Computed values

With DFT (LDA), we obtain for Pb4TeSe3 [Pm-3m] a mixing enthalpy with respect to Fm-3m PbTe and Fm-3m PbSe of 27.75 meV/atom.
With WC, we obtain for Pb2TeSe [P4/mmm] (remark: doubtful: it includes the strain energy of another functional's geometry) a mixing enthalpy with respect to Fm-3m PbTe and Fm-3m PbSe of 33.35 meV/atom.
Calculations on Pb4Te3Se [Pm-3m] with WC (remark: doubtful: it includes the strain energy of another functional's geometry) yield a mixing enthalpy with respect to Fm-3m PbTe and Fm-3m PbSe of 25.46 meV/atom.